Computed values

When a neutral Bi atom on Si's site in clean silicon (001) surface with a 2×1 reconstruction (2.36 nm² surface cell) is calculated with r2SCAN+rVV10, the mean Bi–host bond length ⟨d⟩ at a site in the outermost atomic layer is 2.72 Å, the average bond distance ⟨r⟩ to the surrounding host atoms for Bi in the second atomic plane is 2.68 Å, the mean length of the Bi atom's bonds to the host (in the third atomic layer (between the dimer rows)) is 2.66 Å, the mean length of the Bi atom's bonds to the host (in the third atomic layer (under a dimer row)) is 2.84 Å, the mean length of the Bi atom's bonds to the host (in the fourth atomic layer (between the dimer rows)) is 2.65 Å and the mean length of the Bi atom's bonds to the host (in the fourth atomic layer (under a dimer row)) is 2.65 Å.